Simulation summary

Q: What does DFT-r2SCAN give for Ni substituting for Si at the (112)[1-10] symmetric tilt grain boundary in C11b WSi2 (substituting for Si 2.8 Å from the boundary plane, one solute atom per 0.82 nm²) (remark: not checked against measurements)?
A: The solute segregation energy, referenced to a substitutional site in bulk WSi2 (negative values favour segregation) is -0.14 eV.